B2 CoFe(110) slab in #221, 7.9 Å thin film by PBEsol => mean nearest-neighbour distance 2.380 Å, extent of the slab's atomic coordinates along the surface normal 5.988 Å, shortest interatomic contact 2.332 Å
Ge₃Pb₂Se₆Sn, two-dimensional (2D) nanosheet by PBEsol => mean nearest-neighbour distance 2.617 Å, z_max − z_min of the atomic positions 2.764 Å, a-axis lattice constant 5.946 Å, b-axis lattice constant 9.249 Å, mean nearest-neighbour (NN) distance of tin for a coordination number of 5 2.897 Å, mean nearest-neighbour (NN) distance of lead for a coordination number of 5 2.943 Å
bcc iron(001) slab in #229, 7.0 Å thin film by PBEsol => mean nearest-neighbour distance 2.417 Å, extent of the slab's atomic coordinates along the surface normal 5.596 Å, shortest interatomic contact 2.411 Å
PtRh(112̄0) slab in #166, 5.5 Å thin film by PBEsol => mean nearest-neighbour distance 2.605 Å, extent of the slab's atomic coordinates along the surface normal 3.955 Å, shortest interatomic contact 2.595 Å
CoNiSi₂(010) slab in #31, 15.5 Å thin film by r2SCAN => mean nearest-neighbour distance 2.252 Å, extent of the slab's atomic coordinates along the surface normal 14.45 Å, shortest interatomic contact 2.240 Å
As₂GaIn₂Sb(010) slab in #8, 8.6 Å thin film by r2SCAN => mean nearest-neighbour distance 2.548 Å, extent of the slab's atomic coordinates along the surface normal 7.349 Å, shortest interatomic contact 2.424 Å
cubic Ag2O in Pn-3m, (111) surface, 5.6 Å film by r2SCAN => mean nearest-neighbour distance 2.063 Å, extent of the slab's atomic coordinates along the surface normal 4.172 Å, shortest interatomic contact 2.034 Å
Cl₂CsRb(101̄0) slab in #164, 4.0 Å thin film by PBEsol => mean nearest-neighbour distance 3.145 Å, extent of the slab's atomic coordinates along the surface normal 1.580 Å, shortest interatomic contact 3.109 Å
MoRe(101̄0) slab in #166, 4.8 Å thin film by PBE => mean nearest-neighbour distance 2.533 Å, extent of the slab's atomic coordinates along the surface normal 3.500 Å, shortest interatomic contact 2.494 Å
aluminum antimonide (AlSb), thin (110)-oriented layer, thickness ≈ 9 Å, N substituted for the outermost Sb by r2SCAN => mean nearest-neighbour distance 2.153 Å, z_max − z_min of the atomic positions 4.717 Å, first-neighbor distance from a substitutional site to the film's host atoms 1.834 Å
AgAl₂Co(110) slab in #123, 6.1 Å thin film by PBE => mean nearest-neighbour distance 2.550 Å, extent of the slab's atomic coordinates along the surface normal 4.287 Å, shortest interatomic contact 2.411 Å
AlInN₅Sc₃(110) slab in #107, 8.9 Å thin film by PBEsol => mean nearest-neighbour distance 2.113 Å, extent of the slab's atomic coordinates along the surface normal 6.959 Å, shortest interatomic contact 1.974 Å
TaNbC2 in P-6m2, (11-20) surface, 4.5 Å film by PBEsol => mean nearest-neighbour distance 2.095 Å, extent of the slab's atomic coordinates along the surface normal 2.804 Å, shortest interatomic contact 2.043 Å
HfSi₂Ti(010) slab in #31, 13.3 Å thin film by PBEsol => mean nearest-neighbour distance 2.489 Å, extent of the slab's atomic coordinates along the surface normal 11.68 Å, shortest interatomic contact 2.389 Å
InGaPAs in Cm, (010) surface, 10.2 Å film by PBEsol => mean nearest-neighbour distance 2.424 Å, extent of the slab's atomic coordinates along the surface normal 8.872 Å, shortest interatomic contact 2.323 Å
wurtzite lithium chloride(112̄0) slab, 7.9 Å thin film by PBE => mean nearest-neighbour distance 2.319 Å, extent of the slab's atomic coordinates along the surface normal 6.018 Å, shortest interatomic contact 2.292 Å
MgZn2S3 in P3m1, (11-20) surface, 5.8 Å film by PBEsol => mean nearest-neighbour distance 2.289 Å, extent of the slab's atomic coordinates along the surface normal 4.228 Å, shortest interatomic contact 2.241 Å
CoCuAl in F-43m, (110) surface, 5.8 Å film by PBEsol (remark: doubtful) => mean nearest-neighbour distance 2.333 Å, extent of the slab's atomic coordinates along the surface normal 4.560 Å, shortest interatomic contact 2.241 Å
AlGa₂N₃(100) slab in #44, 9.5 Å thin film by r2SCAN => mean nearest-neighbour distance 1.867 Å, extent of the slab's atomic coordinates along the surface normal 7.924 Å, shortest interatomic contact 1.785 Å
AgCu₂Ni(110) slab in #99, 7.6 Å thin film by r2SCAN => mean nearest-neighbour distance 2.443 Å, extent of the slab's atomic coordinates along the surface normal 6.120 Å, shortest interatomic contact 2.344 Å
AlGaN₂(100) slab in #31, 6.3 Å thin film by PBE => mean nearest-neighbour distance 1.851 Å, extent of the slab's atomic coordinates along the surface normal 4.857 Å, shortest interatomic contact 1.797 Å
AgZn₂(101̄0) slab in #194, 8.8 Å thin film by r2SCAN => mean nearest-neighbour distance 2.572 Å, extent of the slab's atomic coordinates along the surface normal 7.643 Å, shortest interatomic contact 2.370 Å
NbS₃TeW, two-dimensional (2D) nanosheet by LDA => mean nearest-neighbour distance 2.458 Å, z_max − z_min of the atomic positions 3.600 Å, a-axis lattice constant 3.183 Å, b-axis lattice constant 5.717 Å, mean nearest-neighbour (NN) distance of sulfur for a coordination number of 3 2.408 Å, mean nearest-neighbour (NN) distance of tellurium for a coordination number of 3 2.802 Å
AlN₅Sc₄(100) slab in #12, 9.0 Å thin film by PBEsol => mean nearest-neighbour distance 2.035 Å, extent of the slab's atomic coordinates along the surface normal 7.682 Å, shortest interatomic contact 1.874 Å
N₂TaW(010) slab in #8, 7.6 Å thin film by PBEsol => mean nearest-neighbour distance 1.978 Å, extent of the slab's atomic coordinates along the surface normal 6.891 Å, shortest interatomic contact 1.897 Å
Si₄TaTi(110) slab in #22, 4.1 Å thin film by PBEsol => mean nearest-neighbour distance 2.501 Å, extent of the slab's atomic coordinates along the surface normal 2.323 Å, shortest interatomic contact 2.461 Å
B1 hafnium nitride(001) slab, 13.5 Å thin film by PBEsol => mean nearest-neighbour distance 2.195 Å, extent of the slab's atomic coordinates along the surface normal 11.37 Å, shortest interatomic contact 2.106 Å
O₄TiV(010) slab in #31, 11.1 Å thin film by PBE => mean nearest-neighbour distance 1.852 Å, extent of the slab's atomic coordinates along the surface normal 9.895 Å, shortest interatomic contact 1.657 Å
osbornite (titanium nitride), (001) surface, 4.2 Å thin film by PBEsol => mean nearest-neighbour distance 2.044 Å, extent of the slab's atomic coordinates along the surface normal 2.185 Å, shortest interatomic contact 2.044 Å
In4AlP2As3 in I-4m2, (100) surface, 6.3 Å film by PBEsol => mean nearest-neighbour distance 2.532 Å, extent of the slab's atomic coordinates along the surface normal 4.822 Å, shortest interatomic contact 2.451 Å
C49 TiSi2 in Cmcm, (001) surface, 5.3 Å film by PBEsol => mean nearest-neighbour distance 2.477 Å, extent of the slab's atomic coordinates along the surface normal 3.749 Å, shortest interatomic contact 2.373 Å
PtPd2 in I4/mmm, (001) surface, 5.9 Å film by PBE => mean nearest-neighbour distance 2.768 Å, extent of the slab's atomic coordinates along the surface normal 3.875 Å, shortest interatomic contact 2.768 Å